| crystal | space group | system | theory | remark | result |
|---|---|---|---|---|---|
| cubic Y<sub>2</sub>O<sub>3</sub> | Ia-3 | diffusion of interstitial manganese, path: the lowest for long-range travel, charge +3 | GGA-PBEsol | depends on the cell's size; a rival form or path lies close; the supercell may bias an open shell's anisotropy; not checked against measurements | biaxial strain sensitivity of the activation energy for migration, (001) plane, tension positive, signed minimum over orientations -118 meV/%; rate of change of the diffusion barrier with equibiaxial tensile strain in the (001) plane, highest value over orientations 161 meV/%; lower limit over orientations of the slope of hopping barrier versus tensile strain, uniaxial loading along [110] -132 meV/%; (∂E<sub>m</sub>/∂ε)_max over orientations, uniaxial stress along [110], tension positive 133 meV/% |
| freestanding (0001)-oriented film of wurtzite ZnO (P63mc, 7 cation layers thick) | - | 2×2 surface cell, positive face with 2 OH⁻ added, negative face with 2 H⁺ added, 1 Ca replacing Zn per 36 Å² cell, located in the negative face's outermost cation layer | r2SCAN+rVV10 | not checked against measurements | solution energy (taking up rock-salt CaO and giving off wurtzite ZnO) 0.598 eV per Ca |
| α-cristobalite SiO<sub>2</sub>(101) with 4.9 Q3 silanols per nm² | - | etch step (*O)2SiF2 + HF(g) + NH3(g) → (*O)SiF3 + *OH + NH3(g) (HF breaking the Si-O back bond, with NH3 as the proton's relay; once the site has reacted with 1 HF), A = 1.63 nm² per surface cell | ωB97M-V//r2SCAN+rVV10 with a CCSD(T) cluster correction | r2SCAN+rVV10 missed its lab check on barriers; a higher saddle may lie on the way | activation energy from the adsorbed state 0.57 eV; transition state energy with respect to the separated reactants -0.76 eV; reverse activation energy from an intermediate 0.51 eV; overall activation barrier including product desorption (maximum energy increase from any state to a subsequent one) 1.03 eV |
| diamond(111), with one H on each top C atom | - | ordered monolayer of the alkyne C20H38 (C-H* + R-C≡CH → C-CH=CHR*, R = octadecyl), 3.65 molecules per nm², 1 per cell | rev-vdW-DF2 | this kind of calculation missed its lab check; such tilts were far too large | chain tilt angle from the surface normal 51 degrees |
| MoSi<sub>2</sub>(110) surface step SiBrI<sub>2</sub>(a) → SiBrI(a) + I(a) (tetragonal phase, Mo/Si-terminated) | - | - | harmonic transition-state theory on RPBE//rev-vdW-DF2 | further bonds break past the saddle | log10 of the forward rate constant in s⁻¹ at 200 °C 11.1; log10 of the forward rate constant in s⁻¹ at 300 °C 11.3; log10 of the forward rate constant in s⁻¹ at 400 °C 11.5; lg(k<sub>rev</sub>/s⁻¹) at 300 °C, site-normalised, unit coverages 10.3 |
| hexagonal VN | P-6m2 | Ca impurity, chemical potentials bounded by the elemental phases or spontaneous vacancy formation, competing compounds not considered | optB86b-vdW on r2SCAN geometries | the same calculation in r2SCAN missed its lab check; a structure wasn't relaxed in its final electronic state; this route is in doubt | equilibrium activation energy for diffusion by the V vacancy mechanism, relative to its most stable site (V-rich limit) 6.46 eV; activation energy for V-vacancy-mediated diffusion at equilibrium under N-rich conditions, referenced to the most stable site 3.73 eV |
| single Ti impurity in porous organosilicate glass (SiCOH) with methyl groups numbering two-thirds of the Si atoms | - | q = +2, average of the lowest-energy sites of the cells | r²SCAN | the glass is a bond-switching model | Bader charge of Ti 1.59 e; net magnetic moment (spin) 2 μB |
| monoclinic HfO<sub>2</sub> | - | O<sub>i</sub>–Ti<sub>Hf</sub>, charge -1, spin 1/2, about C1 symmetry, nucleus: Hf with 8 O at 2.06 to 2.31 Å, 2.18 Å from the atom with the most spin | HSE | this charge is never the stable one | net spin within the atom's Voronoi cell -0.013 electrons; s-projected spin magnetization within the atom's PAW sphere -0.001 electrons; p-orbital spin population in the atom's PAW sphere -0.001 electrons; d contribution to the site's PAW-sphere spin magnetisation -0.012 electrons |
| polar orthorhombic (Pca21) Hf0.5Zr0.5O2 with Sr on 3.12% of the cation sites and compensating vacancies on 1.56% of the O sites | - | clamped to the polar phase's (001) plane at -2% biaxial strain, in its own lowest orientation, one quasi-random Zr16Hf15SrO63 cell | r2SCAN+rVV10 | - | ECN of Sr 6.2; mean bond distance of Sr to its bonded neighbours 2.440 Å; ECN of Hf 6.7; mean bond distance of Hf to its bonded neighbours 2.127 Å; ECN of Zr 6.6; mean bond distance of Zr to its bonded neighbours 2.141 Å |
| a-Ga<sub>2</sub>O<sub>3</sub> | - | Ga atom (bonded to 4 O at 1.79 to 1.87 Å), no defects, quench #5 | HSE06 on r2SCAN geometries | such values missed their lab check; a learned potential made the glass; the sign means little, as η is near 1 | ⁷¹Ga quadrupolar coupling constant C_Q -15.9 MHz |
| AlP (space group F-43m) doped with 7.6×10²⁰ cm⁻³ Se occupying 3.12% of the P sublattice | - | periodic neutral impurities, r2SCAN lattice of the undoped host, spin-orbit coupling neglected | r²SCAN | not checked against measurements | doping-induced valence band edge shift (aligned at the host cores) -0.058 eV; VBM spectral weight 99 %; proportion of the VBM wavefunction residing on Se 1.3 %; CBM energy of the doped crystal relative to the pristine CBM, after alignment at the host cores -0.045 eV; unfolded spectral weight of the conduction band minimum 99 %; fraction of the conduction band edge state on selenium 2.0 % |
| initially bare Si(111), with adatoms and rest atoms (2×2), after adsorbing 10.4 Br per nm² | - | reaction Br(g) → Br(surface), 1.53 nm² cell | rev-vdW-DF2//r2SCAN+rVV10 | r2SCAN+rVV10 missed its lab check on metals; a rebuilt layer, which a real surface needn't reach | mean energy of reaction for building up this coverage from zero -3.11 eV |
| anatase (TiO<sub>2</sub>) | - | Mn<sub>Ti</sub> defect, charge -2, spin 5/2, about D2d symmetry, nucleus: Mn with 6 O at 2.05 to 2.19 Å, part of the defect and with the most spin | DD-PBE0 on HSE06 geometries | not checked against measurements | ⁵⁵Mn quadrupole coupling constant C<sub>Q</sub> 15.4 MHz |
| clean Mo(110) | - | band of the rock of CH3 bonded to C (4 modes per cell) at the reacting site after the step Ru(dmbd)(CO)3 → Ru(dmbd)(CO)2* + CO* (dmbd = 2,3-dimethylbutadiene), A<sub>cell</sub> = 1.1 nm² | r2SCAN+rVV10 | the product may have lower forms | relative weight of the specified vibration in the band 62 % |
| gaseous PdF(acac) | - | name: (acetylacetonato)fluoropalladium | G0W0@ωB97X-D3(BJ)//ωB97X-D3(BJ) | not checked against measurements | BE of occupied level 1 (levels counted from the highest, degeneracies grouped) 9.2 eV; BE of occupied level 2 (levels counted from the highest, degeneracies grouped) 9.8 eV; BE of occupied level 3 (levels counted from the highest, degeneracies grouped) 10.2 eV; BE of occupied level 4 (levels counted from the highest, degeneracies grouped) 10.4 eV; BE of occupied level 5 (levels counted from the highest, degeneracies grouped) 10.7 eV; BE of occupied level 6 (levels counted from the highest, degeneracies grouped) 11.2 eV |
| hydroxylated α-Al<sub>2</sub>O<sub>3</sub>(0001) surface with 5.1 terminal and 5.1 bridging OH groups per nm² | - | surface O atom (bonded to Al, and to Hf of the adsorbate; level with the adsorbate-free surface's top heavy atom) beside the adsorbed product of the step O-H* + Hf(NEtMe)4 → O-Hf(NEtMe)3* + HNEtMe, adsorbed at an areal density of 0.73/nm² | PBEsol ΔSCF on r2SCAN+rVV10 geometries | its lab check passed, but had no case like this; the product may have lower forms | O 1s binding energy (referenced to the vacuum level of the adsorbate-free surface, calibrated to one measured line) 535.00 eV; oxygen 1s core-electron binding energy shift (ΔCEBE) from the same level in the substrate -1.51 eV |
| reaction Hf(NH2)Cp2Cl* + H* → Hf(NH2)Cp2* + HCl* on Hf/N-terminated HfN(100) | - | - | optB88-vdW//rev-vdW-DF2 | the same calculation in rev-vdW-DF2 missed its lab check; the path may rise further; the barrier may be far too high, as the path may not begin at the reactant's lowest pose; only an estimate, as no saddle converged; a reactant or product has no intact minimum | activation energy relative to the separately adsorbed reactants 4.10 eV |
| atomic Ge on a single PtS<sub>2</sub> sheet (1T polytype, isolated adatom) | - | - | transition-state theory on PBEsol with r2SCAN+rVV10's prefactor | the same calculation in r2SCAN+rVV10 missed its lab check on barriers; only a scale, as the barrier is under 3 kT | rate constant k<sub>hop</sub>(400 °C) per path, easiest direction 1.2e+11 s⁻¹ |
| 2H-AlN | - | Hf<sub>Al</sub> defect, net magnetization 1 μB (q = 0), 2 μB (q = -1) | HISS | the spin is unsure; such values missed their lab check | vertical photoionisation energy for electron release from charge state -1 1.59 eV; vertical transition energy for radiative hole capture, initial charge state -1 5.03 eV |
| H interstitial near the amorphous SiO<sub>2</sub>/monolayer MoS<sub>2</sub> interface | - | site 0.4 Å deep in the MoS<sub>2</sub> monolayer from interface 1, bound to 1 O (charge +1) or to 1 H (charge -1) | r2SCAN+rVV10 | one site in one model; includes a wider rearrangement of the stack; the defect moves or rebonds away from this site; its depth differs with its charge; the same calculation in HSE06 missed its lab check | U_eff = E(q+1) + E(q−1) − 2E(q) at q = 0 -0.52 eV |
| hexagonal VSi<sub>2</sub> | P6<sub>2</sub>22 | F bound to the V vacancy, F neighboring 3 Si, incl. V vacancy formation, μ_F from F<sub>2</sub>(g), μ_V from pure V | r2SCAN+rVV10 on rescaled r2SCAN geometries | not checked against measurements | solution energy E<sub>sol</sub> excluding zero-point energy 1.98 eV; solution energy E<sub>sol</sub> with r²SCAN ZPE 2.00 eV |
| Ru interstitial in a-SnO<sub>2</sub> | - | charge state +4, averaged over cells | r2SCAN+rVV10 on r2SCAN geometries | not checked against measurements; a learned potential made the glass; charge or spin leaves the guest in some cells; an electronic state is unsure; a saddle is unconfirmed; a lower path may be missing | migration barrier over 10 Å from the lowest-energy site 8.17 eV |
| a-In–Ga–Zn–O with cation ratio In:Ga:Zn = 2:1:1 | - | O atom (bonded to 3 In; 3.65 Å from the defect) at interstitial H (charge -1; as a hydroxyl; nearest metals Zn at 2.6 Å, Ga at 2.7 Å, In at 2.7 Å, In at 2.7 Å and Zn at 3.1 Å) | r²SCAN | not checked against measurements; a learned potential made the glass; it may ionize in a larger cell; metals trap two of the electrons, and in HSE06 such forms are almost never as stable as charge +1; without the cell's charged background, about 0.2 eV higher per unit of positive charge; with the core hole its sign may differ | initial-state chemical shift of the O 1s binding energy from its mean in the defect-free film -0.11 eV; O 1s binding energy shift without final-state effects, relative to the same atom in the absence of the defect -0.02 eV |
| HfZrO<sub>4</sub> | Pc | W<sub>Hf</sub> defect, polar orthorhombic phase, Hf and Zr in alternate (001) planes, charge 0, spin 1, about C1 symmetry, nucleus: O with 1 W at 2.08 Å, 2 Zr at 2.14 to 2.26 Å and 1 Hf at 2.26 Å, 2.08 Å from the atom with the most spin | DD-PBE0 on HSE06 geometries | - | isotropic hyperfine parameter a for ¹⁷O 0.87 MHz; electron–nuclear dipolar coupling constant T for ¹⁷O (A∥ = A<sub>iso</sub> + 2T) 2.58 MHz; nuclear quadrupole coupling constant of ¹⁷O -2.63 MHz; net spin within the atom's Voronoi cell 0.060 electrons |